DFT results

Compound, Method, Remark, Result
amorphous Al₀.₅₄Hf₀.₄₆O₁.₃₂₃N₀.₂₇₁, r2SCAN+rVV10, a learned potential made the glass, density (d) 6.597 g/cc; elastic modulus 160 GPa; mean cation coordination number 5.19; average distance between bonded atoms 1.979 Å; energy of formation -3.09 eV per atom
amorphous 79.6HfO₂·7.5Ta₂O₅·12.9TiO₂, DFT-r2SCAN, a learned potential made the glass, ε_s 19.2
amorphous Ag₆Ge₁₁Te₄₀Se₄₃, r2SCAN with HSE06's shift, a learned potential made the glass, optical constant n at 1550 nm 4.191
amorphous Al₀.₅₄Hf₀.₄₆O₁.₁₅₃N₀.₃₈₄, r2SCAN+rVV10, a learned potential made the glass, density (d) 6.688 g/cc; elastic modulus 161 GPa; mean cation coordination number 5.15; average distance between bonded atoms 1.985 Å; energy of formation -2.92 eV per atom
amorphous 47.1TiO₂·35.3HfO₂·17.6Ta₂O₅, r2SCAN with HSE06's shift, a learned potential made the glass, calculated E_g (Tauc) 4.28 eV; optical constant n at 633 nm 2.171
amorphous 50.5HfO₂·26.3SiO₂·17.9ZrO₂·5.3Al₂O₃, r2SCAN+rVV10, a learned potential made the glass, density (d) 6.255 g/cc; elastic modulus 116 GPa; mean cation coordination number 5.45; average distance between bonded atoms 1.995 Å; energy of formation -3.44 eV per atom
amorphous In₁₂Ge₁₇Te₇₁, r2SCAN+rVV10, a learned potential made the glass, density (d) 5.598 g/cc; elastic modulus 21.8 GPa; mean coordination number 2.89; average distance between bonded atoms 2.782 Å; energy of formation -0.0459 eV per atom
amorphous Hf₀.₇₅Al₀.₂₅O₁.₁₈₄N₀.₄₆₁, DFT-r2SCAN, a learned potential made the glass, ε_s 21.1
amorphous 81TiO₂·10.7La₂O₃·8.3Nb₂O₅, DFT-r2SCAN, a learned potential made the glass, ε_s 28.3
amorphous 79.5TiO₂·12La₂O₃·8.4Nb₂O₅, r2SCAN+rVV10, a learned potential made the glass, density (d) 4.634 g/cc; elastic modulus 106 GPa; mean cation coordination number 6.02; average distance between bonded atoms 2.092 Å; energy of formation -3.36 eV per atom
amorphous 47.1Al₂O₃·32.4SrO·10.3HfO₂·10.3SiO₂, r2SCAN+rVV10, a learned potential made the glass, density (d) 3.864 g/cc; elastic modulus 99.3 GPa; mean cation coordination number 5.04; average distance between bonded atoms 2.065 Å; energy of formation -3.29 eV per atom
amorphous Hf₀.₄₈Zr₀.₄₁Sc₀.₁₁O₁.₅₃₈N₀.₂₇₁, DFT-r2SCAN, a learned potential made the glass, ε_s 23.3
amorphous 88.3ZnO·11.7Al₂O₃, r2SCAN+rVV10, a learned potential made the glass, density (d) 4.917 g/cc; elastic modulus 97.5 GPa; mean cation coordination number 4.13; average distance between bonded atoms 1.938 Å; energy of formation -1.95 eV per atom
amorphous Zr56La44 oxide, r2SCAN+rVV10, a learned potential made the glass, density (d) 5.910 g/cc; elastic modulus 105 GPa; mean cation coordination number 6.72; average distance between bonded atoms 2.303 Å; energy of formation -3.74 eV per atom
amorphous Al₀.₆₄Sr₀.₃₆O₀.₉₄₄N₀.₂₅₁, r2SCAN with HSE06's shift, a learned potential made the glass, calculated E_g (Tauc) 4.10 eV; optical constant n at 633 nm 1.792
amorphous Ga₁₇Ge₁₀Sb₄₃S₃₀, r2SCAN with HSE06's shift, a learned potential made the glass, optical constant n at 1550 nm 4.632
amorphous Ge₁₃Sb₂₂Se₆₅, r2SCAN+rVV10, a learned potential made the glass, density (d) 4.711 g/cc; elastic modulus 16.1 GPa; mean coordination number 2.55; average distance between bonded atoms 2.521 Å; energy of formation -0.183 eV per atom
amorphous Zr₀.₅₇Si₀.₄₃ON₀.₆₆₇, r2SCAN+rVV10, a learned potential made the glass, density (d) 4.445 g/cc; elastic modulus 141 GPa; mean cation coordination number 5.16; average distance between bonded atoms 2.011 Å; energy of formation -2.52 eV per atom
amorphous 82Al₂O₃·10La₂O₃·8Y₂O₃, r2SCAN+rVV10, a learned potential made the glass, density (d) 3.803 g/cc; elastic modulus 138 GPa; mean cation coordination number 4.94; average distance between bonded atoms 1.958 Å; energy of formation -3.34 eV per atom
"amorphous B₁₆C₆₅N₅H₁₄ (at.%, 2.111 g/cc)", r2SCAN+rVV10, a learned potential made the glass, elastic modulus 215 GPa; mean coordination number 3.24; average distance between bonded atoms 1.485 Å; energy of formation 0.251 eV per atom; pressure (−Tr(σ)/3) 1.4 GPa
amorphous Si₀.₅₈Y₀.₂₈B₀.₁₄O₀.₇₅₁N₀.₆₉₃, DFT-r2SCAN, a learned potential made the glass, ε_s 10.2
amorphous Al58B34Si8 oxide, DFT-r2SCAN, a learned potential made the glass, ε_s 6.39
amorphous Hf55Al36Ti9 oxide, r2SCAN+rVV10, a learned potential made the glass, density (d) 7.141 g/cc; elastic modulus 146 GPa; mean cation coordination number 5.71; average distance between bonded atoms 2.007 Å; energy of formation -3.51 eV per atom
amorphous Si₀.₇B₀.₃O₁.₃N₀.₃₆₇, r2SCAN+rVV10, a learned potential made the glass, density (d) 2.262 g/cc; elastic modulus 75.8 GPa; mean cation coordination number 3.67; average distance between bonded atoms 1.590 Å; energy of formation -2.36 eV per atom
amorphous Ga₂₅In₁₈Sb₂₅Te₃₂, r2SCAN with HSE06's shift, "a learned potential made the glass; this method failed a lab check: Tauc gap, between like materials", calculated E_g (Tauc) 0.245 eV
amorphous Ge₃₇As₂₀Se₁₉S₂₄, r2SCAN+rVV10, a learned potential made the glass, density (d) 4.165 g/cc; elastic modulus 31.1 GPa; mean coordination number 2.92; average distance between bonded atoms 2.395 Å; energy of formation -0.112 eV per atom
amorphous As₂₁Se₇₉, r2SCAN with HSE06's shift, a learned potential made the glass, optical constant n at 1550 nm 2.750
Ni₆₆Pd₁₇P₁₇ glass, DFT-r2SCAN, a learned potential made the glass, density (d) 8.904 g/cc; mean coordination number 11.8; average distance between bonded atoms 2.512 Å; energy of formation -0.194 eV per atom
amorphous 65.5SnO₂·11.7In₂O₃·17.5SiO₂·5.3Ga₂O₃, DFT-r2SCAN, a learned potential made the glass, ε_s 13.1
Zr₆₇Y₃₃ glass, DFT-r2SCAN, a learned potential made the glass, density (d) 5.712 g/cc; mean coordination number 12.0; average distance between bonded atoms 3.324 Å; energy of formation 0.163 eV per atom
amorphous 84.4SiO₂·15.6Al₂O₃, DFT-r2SCAN, a learned potential made the glass, ΔE_f -2.934 eV per atom
amorphous B60Si30Zr10 oxide, DFT-r2SCAN, a learned potential made the glass, ε_s 4.53